Calculated properties

bare RuAl(110) surface, surface Ru atom (bonded to 6 Al and 4 Ru, and to Br of the adsorbate; 0.1 Å above the adsorbate-free surface's top heavy atom; one of 5 alike) beside reacted TiBr4 (split into Br3Ti (on Al and Ru) and Br (on Ru)), surface concentration Γ = 1.00 nm⁻² by r2SCAN+rVV10 (remark: other products may be lower) → shortest Ru–Al bond 2.54 Å, distance from Ru to its farthest bonded Al neighbor 2.67 Å, minimum bond distance r_min(Ru–Ru) 2.93 Å, longest Ru–Ru bond length 3.09 Å, interatomic distance of the Ru-Br bond (substrate to adsorbate) 2.69 Å